Calculated properties

| Compound | Symmetry | Theory | Result |
|---|---|---|---|
| Cu2AuIn | F-43m | PET-MAD-S 1.6 (machine-learned potential) | elastic stiffness constant C11 102.5 GPa; elastic stiffness constant C12 113.1 GPa; elastic stiffness constant C44 25.51 GPa |
| AlB3N2P2 | No. 156 | SevenNet-0 (machine-learned potential) | elastic stiffness constant C11 217.1 GPa; elastic stiffness constant C12 239.0 GPa; elastic stiffness constant C13 128.9 GPa; elastic stiffness constant C33 370.6 GPa; elastic stiffness constant C44 57.04 GPa |